Computed values

- AgAlHfSe4 in I-4: PET-OMAD-S (machine-learned potential) C44 13.77 GPa, polycrystalline Poisson's ratio ν (Hill average) 0.326, polycrystalline longitudinal sound velocity 2.696 km/s, transverse acoustic velocity vT in polycrystalline form 1.370 km/s, Debye temperature (elastic) 152.9 K